Calculated properties

When MgSi8C8 (R-3m) is calculated with DFT-HSE06, the calculated band gap is 2.66 eV.

We ran DFT-r2SCAN on Ba4Bi3CdO12 (R-3c) and found that its V/N is 15.9 Å³/atom.

When Cs2PtC18H18Br6 (P-3m1) is calculated with r²SCAN+rVV10, the calculated density is 3.57 g/cm3 and the cohesive energy is 4.72 eV atom⁻¹.

We ran PBEsol, with the gap widened to HSE06's on BaMg2BiSb (P3m1) (carriers: electrons) and found that its ε∞ (scissor-corrected to the HSE06 gap) is 10.9 and its static relative permittivity εr with the bandgap opened to match HSE06 is 18.2.

When ZnGeTeO6 (P321) is calculated with DD-r²SCANH with spin-orbit coupling, the smallest vertical gap relative to the band gap Eg, both from DD-r2SCANH is 0.00 eV.

We ran DFT-r2SCAN on MgTi4B4N3 (P-3m1) and found that its net magnetization is 0.00 μB per atom.

We ran r²SCAN+rVV10 on CaSn3Te4 (R3m) and found that its net magnetization is 0.00 μB per atom.

When Cs5As6F (P-6m2) is calculated with r²SCAN+rVV10, the calculated band gap is 0.85 eV.

When CaGa2AlON3 (P3m1) (temperature: 300) is calculated with Boltzmann equation in r²SCAN, the direction-averaged lattice contribution to the thermal conductivity at room temperature from Boltzmann transport theory at the r2SCAN level is 47.13 W/m-K, the lattice thermal conductivity along the least conductive direction at room temperature (r2SCAN) is 33.2 W/m-K, the ratio of largest to smallest principal lattice thermal conductivity at room temperature from the phonon Boltzmann equation at the r²SCAN level is 1.63, the mean relative phonon linewidth at room temperature (BTE, r2SCAN) is 0.50 % and the r2SCAN BTE coherent share of κ_lat at room temperature is 0.00 %.

We ran DFT-HSE06 on CuSiB6 (Pbca) (no spin) and found that its V/N is 8.8 Å³/atom.

When W5Be2Si (I4/mcm) is calculated with DFT-r2SCAN, the E_form is -0.19 eV atom⁻¹.

When TlGe2Te3 (P-31m) (temperature: 300) is calculated with Boltzmann equation in PET-MAD, on a structure that the potential relaxed and DFT didn't, the direction-averaged lattice thermal conductivity at room temperature from the phonon BTE with a machine-learning interatomic potential is 0.46 W/m-K, the highest principal lattice thermal conductivity at room temperature from the Peierls–Boltzmann equation with a machine-learned force field is 0.52 W/m-K, the smallest principal value of the MLIP-based BTE lattice thermal conductivity tensor at room temperature is 0.32 W/m-K, the max-to-min anisotropy ratio of the phonon thermal conductivity at room temperature from BTE calculations with a machine-learned force field is 1.63, the average isotopically pure lattice thermal conductivity at room temperature (BTE, machine-learning potential) is 0.46 W/m-K and the average fractional linewidth Γ/ω at room temperature from the phonon BTE with an ML potential is 4.57 %.

When NaCuAl2Te4 (Pmn21) is calculated with DD-RSH-CAM with spin-orbit coupling, the calculated minimum direct energy gap less the fundamental gap with the dielectric-dependent range-separated hybrid DD-RSH-CAM is 0.00 eV.

When Nb3Bi (Pm-3n) is calculated with r²SCAN+rVV10, the E_form is -0.07 eV atom⁻¹.

When the (30-31) face of lutetium monosulfide (P-6m2) is calculated with DFT-r2SCAN, the specific surface energy is 1.15 J/m².

We ran r²SCAN+rVV10 on the (100) face of Ba4ZnGaN4 (Cmmm) and found that its specific surface energy is 0.51 J/m².